V7Cr in I4/mmm / HSE06 / formation energy 0.11 eV/atom
ordered Sn<sub>0.25</sub>Ge<sub>0.75</sub> in P-4m2 / RPA@r²SCAN / formation energy 0.05 eV/atom
Ag6TeO6 in R-3 / SevenNet-0 (machine-learned potential) (remark: doubtful: it relaxed to a cell whose proportions differ from the given one's by over 8%) / elastic constant C44 16.97 GPa / Poisson's ratio (Hill average) 0.387 / longitudinal speed of sound in a polycrystal 2.857 km/s / transverse speed of sound in a polycrystal 1.225 km/s / elastic Debye temperature 165.4 K
Ag<sub>2</sub>ZnBr<sub>2</sub>I<sub>2</sub> in P1 / PET-MAD-S 1.6 (machine-learned potential) / formation energy -0.71 eV/atom
Nb<sub>4</sub>MnRu in Pmma / r2SCAN / density of states within about 0.4 eV of the Fermi level 0.665 states/eV per atom / energy relative to the Pmmn order 5.817 meV/atom
CsKNaSb in P-3m1 / r2SCAN / formation energy -0.57 eV/atom
C<sub>16</sub>H<sub>10</sub>ZnN<sub>4</sub>O<sub>2</sub> in P-1, +2.4% uniaxial strain along [100] / SevenNet-l3i5+D3(BJ) (machine-learned potential) / volume 9.4 Å³/atom
NaGaAsH in P6<sub>3</sub>mc / HSE06 / computed smallest direct gap 2.146 eV